CoSi2(111) (bare, Si-Co-Si termination), F atom (in C2F3O; bonded to C; one of 3 alike) of reacted CF3COOH (split into OH (on Co and Si) and C2F3O (on Co and Si)), adsorption density 0.91 nm⁻² / PBEsol ΔSCF on r2SCAN+rVV10 geometries (remark: its lab check passed, but had no case like this; other products may be lower) / E_B(F 1s) (E_F = 0, calibrated to one experimental line) 687.14 eV
alpha-quartz SiO2 (P3221), B on Si's site next to a vacancy of O, net spin 1 μB at charge 0 and 0 μB at charge -1 / hybrid DFT (HSE06) (remark: the pair isn't bound at some charges; one vibration describes it poorly; such barriers missed their lab check, and real ones can be far lower) / classical electron-capture energy barrier from the crossing of the configuration-coordinate curves, initial charge 0 0.24 eV / Marcus activation energy for electron capture by the defect in charge state 0 0.00 eV / classical hole-capture energy barrier from the crossing of the configuration-coordinate curves, initial charge -1 1.48 eV / Marcus barrier for hole capture in charge state -1 0.85 eV